DFT results

When tetragonal Mn$_5$ZnGa$_4$ [P4/mmm, #123] is calculated with HSE03, the calculated band gap E$_g$ is 0.00 eV. When cubic Fe$_3$Si [Fm$\bar{3}$m, #225] is calculated with GGA-PBEsol, the lattice constant a is 5.529 Å. In experiments on it, a = 5.67 Å (gupeiite). When tetragonal Pb$_3$SnSe$_4$(1 0 0) surface [I4/mmm, #139] (film 15.2 angstroms in thickness) is calculated with HISS, the calculated band gap E$_g$ is 0.80 eV. When monoclinic ordered Ga$_{0.6}$Al$_{0.4}$As [C2/m, #12] is calculated with HSE06 hybrid DFT, the calculated band gap E$_g$ is 0.00 eV. When Ga0.6Al0.4As (alloy, F-43m) is measured, the band gap is 1.92 eV (film, 296 K, band-edge photoluminescence peak energy, composition by AES).